According to PBEsol ΔSCF on r2SCAN+rVV10 geometries, a Ga atom (bonded to O and 2 C, and to O of the surface) of intact adsorbed GaMe2(OiPr) on α-cristobalite SiO2(101) with 4.9 Q³ silanols/nm² (θ = 0.61 nm⁻²) (remark: not checked against measurements) has a core-level Ga 2p3/2 binding-energy shift (relative to Ga bonded to O and 2 C in gaseous GaMe2(OiPr)) of -0.28 eV.